Compound  Space group  System  Method  Remark  Result
(101)-oriented tetragonal TiNiCu<sub>2</sub> surface  P4/nmm, #129  8.8 Å thin film  TM  doubtful: it includes the strain energy of another functional's geometry  surface formation energy 2.70 J m⁻²
D019 WIr3  P63/mmc  -  DFT (PBEsol)  -  near-Fermi-level density of states (DOS, window half-width ≈ 0.4 eV) 0.550 states/eV per atom
AgCd2GaO4  I-42m  (100) surface, 12.8 Å film  DFT (PBEsol)  -  surface formation energy 1.09 J m⁻²
ZrS  P4/nmm  Hf substituting for Zr, 1 in 16  DFT (PBEsol)  -  near-Fermi-level density of states (DOS, window half-width ≈ 0.4 eV) 0.588 states/eV per atom